[DFT (PBEsol)] GaAgSeS (space group Pmm2), superlattice period 1 + 1: volume = 22.5 Å³/atom
[HSE06 hybrid DFT] Cd2SeS (space group P3m1), superlattice period 3 + 3: theoretical Eg = 1.65 eV
[r2SCAN meta-GGA] Ir3Ru3V2 (space group R-3m), superlattice period 2 + 2: density = 14.95 g/cm3, avg. NN distance rNN = 2.666 Å, a = 5.360 Å, c-axis lattice parameter = 26.30 Å, Ir–neighbour distance averaged over the 12 closest atoms = 2.689 Å, Ru–neighbour distance averaged over the 12 closest atoms = 2.674 Å
[MACE-MPA-0 (machine-learned potential)] NiCoRh6 (space group Pmma), superlattice period 2 + 2: bulk modulus B = 253 GPa
[DFT (PBEsol)] MnFeNi4GaSi (space group P4/mmm), 3 + 3 superlattice: density of states within about 0.4 eV of the Fermi energy = 0.762 states/eV per atom, electron spin polarization in an energy window around EF = -38.69 %, maximum spin magnetic moment on a single atom = 3.197 μB
[DFT (PBEsol)] Ir6MoMn (space group P-3m1), superlattice period 2 + 2: magnetic moment = 0.29 μB per atom
[DFT (PBEsol)] TaFe4Zn (space group F-43m): vL (polycrystal) = 5.776 km s⁻¹, polycrystalline shear wave velocity = 3.118 km s⁻¹, θD from the mean sound velocity = 451.6 K
[PET-OMAD-S (machine-learned potential)] GaAlAu4Mg2 (space group P-3m1), superlattice period 1 + 1: Voigt–Reuss–Hill shear modulus = 39.63 GPa, Young's modulus (Voigt–Reuss–Hill average) = 105.4 GPa, maximum phonon frequency at Γ (simulation cell) = 279.6 cm⁻¹, νH = 0.330, vL (polycrystal) = 3.775 km s⁻¹, polycrystalline shear wave velocity = 1.903 km s⁻¹
[r2SCAN+D3(BJ)-ATM] RbHTe (space group P21/m): ΔEf = -0.65 eV per atom
[MACE-MPA-0 (machine-learned potential)] GaInAg2Pt4 (space group P4/mmm), superlattice period 1 + 1: ΔEf = -0.31 eV per atom
[r2SCAN meta-GGA] Ga6Ba2SiGe (space group Amm2), superlattice period 1 + 1 (remark: doubtful): density of states within about 0.4 eV of the Fermi energy = 0.218 states/eV per atom
[DFT (PBEsol)] In3P2As (space group I-4m2) (remark: doubtful: the gap is so narrow that the bands may be inverted): harmonic mean of the directional hole effective masses = 0.051 m₀